| crystal | symmetry | system | functional | result |
|---|---|---|---|---|
| WRh3 | C2/m | neutral Rh vacancy (site 2 of 3), 32-atom cell | SOGGA | density of states within about 0.4 eV of the Fermi level 0.755 states/eV per atom |
| LaScNi2Sn2 | P-3m1 | - | GGA-PBEsol | bulk modulus 96 GPa |